{"formula": "RuPdSi4", "sg": "R-3m", "case": "point defect As_Si (10-fold site), As doping level: 25%", "xc": "PBEsol", "lattice parameter a [angstrom]": 4.070, "c lattice constant [angstrom]": 19.95, "average distance from the impurity site to the 10 nearest atoms [angstrom]": 2.733, "atomic volume change ΔΩ/Ω0 [%]": 4.216}